Computed values

| formula | symmetry | functional | K0 [GPa] |
|---|---|---|---|
| TaWAl6 intermetallic | C2/m | PET-MAD-S 1.6 (machine-learned potential) | 142 |
| iridium nickel germanide IrNiGe | Amm2 | MACE-MPA-0 (machine-learned potential) | 211 |
| Pb2Si3CGe4 | R3m | PET-MAD-S 1.6 (machine-learned potential) | 62 |
| titanium molybdenum nitride Ti3MoN2 | Pc | PET-OMat-S (machine-learned potential) | 185 |